Simulation summary

Within GGA-PBE, a neutral C interstitial in L12 MnNi3 (Pm-3m) (32-atom cell) is found to have a net spin moment of the cell of 37.85 μB and a largest spin moment on one atom of 3.334 μB.
Within LDA, Janus PtSSe (remark: doubtful) is found to have a density of states within about 0.2 eV of the Fermi level of 0.165 states/eV per atom.
Within GGA-PBEsol, the (100) surface of ZrTiO4 (Pmn21) (3.9 Å film) is found to have an ionization energy of 7.60 eV.
Within rev-vdW-DF2, O substituting for N (O_N) in rock salt HfN (1 in 16) (remark: doubtful: it includes the strain energy of another functional's geometry) is found to have a substitution energy of -1.04 eV.
A neutral Y-site vacancy (V_Y) in YIn3N4 (Pm-3m) (32-atom cell, from the pure elements) was studied in LDA, where its formation energy equals 9.89 eV.
GeBiSbSe4 (R3m) was studied in LDA (VWN), where its theoretical band gap equals 0.28 eV.
In the lab, CdF2 (Fm-3m) shows a formation enthalpy of -689.7 kJ/mol (fluorite (C1), 298 K). fluorite CdF2 (Fm-3m) was studied in LAK (remark: doubtful: it includes the strain energy of another functional's geometry), where its formation energy equals -2.71 eV/atom.
Within HSE06@PBE, an isolated sheet of ordered GaSe0.75S0.25 (Cm) (1 layer) is found to have a theoretical smallest direct gap of 3.041 eV.
The (110) surface of TaNb3 (Fm-3m) (9.3 Å film) was studied in LDA, where its work function equals 5.12 eV.
Within LDA, a (100) slab of monoclinic CoGe (C2/m) (17.1 Å film) (remark: doubtful: it includes the strain energy of another functional's geometry) is found to have a surface energy of 2.14 J/m2.
Within GGA-PBEsol, ordered In0.8Ga0.2P (R3m) is found to have an elastic constant C13 of 39.17 GPa, an elastic constant C33 of 133.8 GPa, an elastic constant C44 of 30.46 GPa, a Poisson's ratio (Hill average) of 0.286, a Vickers hardness (empirical estimate) of 5.215 GPa and a longitudinal speed of sound in a polycrystal of 4.966 km/s.
Within GLLB-SC, ordered Ge1.5Si1.5N4 (C2) is found to have a theoretical band gap of 4.41 eV.